At the DFT (r2SCAN) level, TiCoGe (Pnma) shows a volume of 13.7 Å3/atom.